- ScAu3 in Pmmn, no. 59, (1 0 0) face, t_film = 9.6 Å: HSE03 (remark: doubtful: it includes the strain energy of another functional's geometry) γ_surf 1.1 J/m^2
- InGeI3 in Cmcm, no. 63, (1 1 0) face, t_film = 16.5 Å: HSE (remark: doubtful: the cells may differ in a second way, such as a distortion that only some of them made, so their differences needn't come from the stated change) γ_surf 0.1 J/m^2
- YNi2Cu in R-3m, no. 166, (11-20) face, t_film = 6.1 Å: SOGGA (remark: doubtful: it includes the strain energy of another functional's geometry) γ_surf 1.9 J/m^2
- Cd3Se2Te in Cc, (010) surface, 11.4 Å film: vdW-DF-cx (remark: doubtful: it includes the strain energy of another functional's geometry) γ_surf 0.4 J/m^2